When orthorhombic Ir₂Zn₂B (Immm) is calculated with BEEF-vdW, the total magnetic moment per atom is 0.00 Bohr magnetons per atom.

When bixbyite-type Fe₂O₃ is calculated with HSE06, the total magnetic moment per atom is 0.00 Bohr magnetons per atom. In experiments on Fe2O3 (γ, Fd-3m), the saturation moment per atom is 0.48 μB (per Fe8/3O4 formula unit).

When tetragonal AcAl₄ (I4/mmm) is calculated with PBEsol, the total magnetic moment per atom is 0.00 Bohr magnetons per atom.

We ran r²SCAN on hexagonal CsC₉ (P6₃/mmc) and found that its total magnetic moment per atom is 0.00 Bohr magnetons per atom.

When tetragonal Sr₃Cu₂Mo₄O₁₆ (P-4) is calculated with r2SCAN+U, the total magnetic moment per atom is 0.00 Bohr magnetons per atom.

We ran r2SCAN+rVV10 on rhombohedral NaPb₁₂MoS₁₄ (R-3) (remark: the magnetic order is undecided) and found that its total magnetic moment per atom is 0.11 Bohr magnetons per atom.

We ran r²SCAN on rhombohedral Y₂PtSb₂ (R3m) and found that its total magnetic moment per atom is 0.00 Bohr magnetons per atom.

We ran r²SCAN on monoclinic GeO₂ (C2/c) and found that its total magnetic moment per atom is 0.00 Bohr magnetons per atom.

We ran r2SCAN+rVV10 on monoclinic Sc₅Te₄Se₄ (C2/m) and found that its total magnetic moment per atom is 0.00 Bohr magnetons per atom.

When tetragonal Ge₁₁Si₆ (I-4) is calculated with HSE06, the total magnetic moment per atom is 0.00 Bohr magnetons per atom.

We ran r²SCAN on cubic Ca₄Ir₆O₁₉ (I23) and found that its total magnetic moment per atom is 0.00 Bohr magnetons per atom.

We ran r²SCAN on monoclinic Hf₁₅NbGe₁₆ (Cm) and found that its total magnetic moment per atom is 0.00 Bohr magnetons per atom.